Computed values

Crystal	Space group	Functional	Permittivity at 633 nm (ε1)	Permittivity at 633 nm (ε2)
ordered Zn<sub>2</sub>In<sub>0.5</sub>Ga<sub>0.5</sub>	F-43m	r2SCAN	-49	15